Within r²SCAN with semicore states, an O atom (bonded to 1 In and 2 Ga at 1.83 to 2.07 Å) in amorphous indium-gallium oxide (1:2 In:Ga) (sample 4, generated by quenching, no defect introduced) (remark: such values missed their lab check; a learned potential made the glass) is found to have a quadrupole coupling C_Q of ¹⁷O of 5.43 MHz.

An O atom (bonded to 1 In and 2 Ga; 3.81 Å from the defect) at interstitial H (charge -1; as a hydroxyl; nearest metals Ga at 2.3 Å, Ga at 2.5 Å, In at 2.5 Å, In at 3.2 Å and In at 3.2 Å) in amorphous indium-gallium oxide (1:1 In:Ga) was studied in HSE06 on r²SCAN geometries (remark: such values missed their lab check; a learned potential made the glass; metals trap two of the electrons, and in HSE06 such forms are almost never as stable as charge +1; includes a lasting rearrangement of the glass), where its quadrupole coupling C_Q of ¹⁷O equals 6.03 MHz.

A B substitutional on P in ZB indium(III) phosphide (neutral charge state, spin moment 2 μB, defect density 1×10²⁰ cm⁻³) was studied in r²SCAN + T-matrix and Boltzmann transport (remark: this method missed its lab check; leaves out scattering by the defect's spin or reorientation; rough, as its electronic state depends on the k-points; sensitive to a small gap between the defect's levels), where its lattice thermal conductivity at 200 K equals 21.3 W/(m K), its lattice thermal conductivity at 400 K equals 14.0 W/(m K) and its lattice thermal conductivity at 600 K equals 10.5 W/(m K).

Within r2SCAN, nitrogen substituting for oxygen together with added hydrogen near the amorphous HfO2/amorphous InGa3Zn2O8 interface (depth in a-InGa3Zn2O8 = 0.6 Å, relative to interface 1) (remark: one site in one model; includes a wider rearrangement of the stack; an unsure charge correction; the passivant doesn't stay bonded at the defect; not checked against measurements) is found to have a passivation reaction energy (negative if exothermic) exchanging atoms with H2 molecules (Fermi level at mid-gap of amorphous InGa3Zn2O8) of -2.27 eV.

a shorted capacitor of polar (Pca21) Hf0.5Zr0.5O2 (111) between Rh(111) electrodes (6 cation planes thick, ordered alloy, fcc Rh strained to fit the film, abrupt single-domain model, polarization counted from cubic fluorite, with 1/2 O added and 1/2 H added for each outermost cation at its top interface, polarized away from the top interface) was studied in LDA on r²SCAN+rVV10 geometries (remark: not checked against measurements), where its shift of the top interface's electron barrier from the stoichiometric interface's equals 0.22 eV.

An N atom (in a molecule with no bond to the surface; bonded to 2 H and C; accepting an H bond from N, donating 2 H bonds to N) of intact adsorbed (3-aminopropyl)triethoxysilane on β-Si3N4(0001) with 6.0 NH2 and 6.0 NH per nm² (coverage 0.67 per nm²) was studied in HSE06 ΔSCF on r²SCAN+rVV10 geometries (remark: not checked against measurements), where its core-level N 1s binding-energy shift (relative to N bonded to 2 H and C in gaseous APTES) equals -1.99 eV.

Within r2SCAN, an In atom (bonded to 6 O; 3.99 Å from the defect) at interstitial H (charge -1; as H on metal; nearest metals Zn at 1.6 Å, Zn at 1.7 Å, Zn at 2.7 Å, In at 2.9 Å and Zn at 3.2 Å) in amorphous indium-zinc oxide (1:3 In:Zn) (remark: not checked against measurements; a learned potential made the glass; usually not the lowest form at this charge; includes a lasting rearrangement of the glass; without the cell's charged background, about 0.2 eV higher per unit of positive charge; with the core hole its sign may differ) is found to have an initial-state In 1s binding-energy shift (relative to its element's mean in the defect-free film) of -0.36 eV and an initial-state In 1s binding-energy shift (relative to the same atom without the defect) of -0.07 eV.

An O atom (bonded to 3 Zn at 1.90 to 1.93 Å) in amorphous Ga-Zn oxide (Ga:Zn = 1:2) (defect-free, quenched sample 7) was studied in LAK on r²SCAN geometries (remark: such values missed their lab check; a learned potential made the glass), where its quadrupole coupling C_Q of ¹⁷O equals 4.03 MHz.